Computed values

[MACE-MPA-0 (machine-learned potential)] zirconium molybdenum nitride (Zr₂MoN₃) (Immm): compression modulus = 248 GPa
[revTPSS] Ga2ScB3N6 (P3m1): calculated energy band gap = 1.30 eV
[PBE] titanium molybdenum silicide (TiMoSi₂) (P2₁/m) (remark: doubtful: it includes the strain energy of another functional's geometry): heat of formation = -0.51 eV/atom
[LDA] PdZn3 (P-6m2): average volume per atom = 13.4 A^3/atom
[PBEsol] ScInN2 (P-6m2), +3.6% uniaxial strain along [0001]: unit cell dimension a = 3.690 Å, unit-cell edge length c = 4.814 Å, calculated density = 5.493 g/cm³, mean nearest-neighbour distance = 2.131 Å, shortest In–neighbor distance in the first coordination shell = 2.131 Å, longest center-to-vertex distance in the In coordination polyhedron = 2.407 Å
[PBE+D3(BJ)] Ga6 N5 P1 (P6̄m2): heat of formation = 0.23 eV/atom
[PBEsol] Sc2InAlN4 (Pmmm), at 20 GPa: longest center-to-vertex distance in the Sc coordination polyhedron = 2.178 Å, volume change = -7.748 %
[PET-OMAD-S (machine-learned potential)] rock salt SnTe (remark: without LO-TO splitting): top zone-centre optical mode = 32 cm^-1; vs experiment: zone-centre TO phonon 3.2 meV (rock salt, 4 K)
[PET-MAD-S 1.6 (machine-learned potential)] rock-salt ZrC (Fm-3m), at 15 GPa (remark: without LO-TO splitting): top zone-centre optical mode = 443 cm^-1; vs experiment: ZrC (Fm-3m) at ambient pressure: zone-centre TO phonon 13 THz (zone-centre optical mode, TO and LO not distinguished)
[PBE] zirconium tin sulfide (ZrSn₃S₈), nanosheet: effective mass of electrons = 0.37 mₑ
[r²SCAN] niobium titanium oxide (NbTi₃O₈) (Pmm2), +2.4% (010) biaxial strain, out-of-plane dimension fixed (remark: doubtful): electronic DOS in a window of about ±0.4 eV centered on the Fermi energy = 0.336 states/eV per atom
[PBEsol] intermetallic Pt₃PdZn₄ (Pmm2), +2.25% (001) biaxial strain, out-of-plane dimension fixed: electronic DOS in a window of about ±0.2 eV centered on the Fermi energy = 0.243 states/eV per atom, total energy per atom referenced to zero strain = 16.08 meV per atom, ⟨σ_∥⟩ (tension positive) = 7.817 GPa
[PET-OMat-S (machine-learned potential)] intermetallic NbMo₅IrPt (Pmm2): shear modulus (VRH average) = 75.11 GPa, isotropic Young's modulus in the Voigt–Reuss–Hill (VRH) scheme = 204.3 GPa, Poisson's ratio from the Hill-averaged bulk and shear moduli = 0.360, polycrystalline longitudinal elastic wave velocity v_l = 5.235 km/s, speed of sound (shear waves, polycrystal) = 2.447 km/s, Debye temperature (elastic) = 326.3 K
[PET-OMat-S (machine-learned potential)] neodymium copper sulfide (Nd₂CuS₄) (I4/mmm): average volume per atom = 21.4 A^3/atom
[PBEsol] scandium indium aluminum nitride (ScInAlN₃) (Cm), -1.2% equibiaxial strain in (001): longest center-to-vertex distance in the N coordination polyhedron = 2.370 Å, (001) out-of-plane strain = 1.147 %
[PET-MAD-S 1.6 (machine-learned potential)] ordered Sn₀.₁Ge₀.₉ (Imm2) (remark: without LO-TO splitting): top zone-centre optical mode = 280 cm^-1
[r²SCAN] cadmium zinc tin oxide (CdZnSn₄O₁₀) (Amm2), +2% (010) biaxial strain, out-of-plane dimension fixed: mean nearest-neighbour distance = 2.053 Å, shortest Cd–neighbor distance in the first coordination shell = 2.183 Å, longest center-to-vertex distance in the Cd coordination polyhedron = 2.506 Å
[PBE] As3 B2 Ga1 (Imm2), +1% (001) biaxial strain, out-of-plane dimension fixed: calculated energy band gap = 0.53 eV
[r²SCAN] ordered WS₁.₅Te₀.₅ (P3m1): calculated lowest direct bandgap = 1.150 eV
[PBEsol] Ge1 Nb1 Si5 W2 (I4mm): electronic DOS in a window of about ±0.2 eV centered on the Fermi energy = 0.214 states/eV per atom
[SevenNet-0 (machine-learned potential)] Al6 As1 P4 Sb1 (Cm): compression modulus = 80 GPa
[HSE06@PBE] Zn6SSe3Te2 (P3m1), at 1.5 GPa: calculated energy band gap = 1.19 eV
[HSE06+D3(BJ)-ATM] Al2 Cd2 In1 O8 Sc1 (Pm): calculated lowest direct bandgap = 3.101 eV
[PBEsol] C2 Hf1 Si1 Ta2 (P3̄m1): heat of formation = -0.64 eV/atom